compound; space group; theory; enthalpy of formation [eV/atom]; lab value
tetragonal NaHSe; P4mm, No. 99; r2SCAN+D3(BJ); -0.63; NaHSe (II, R-3m): formation enthalpy -116.3 kJ/mol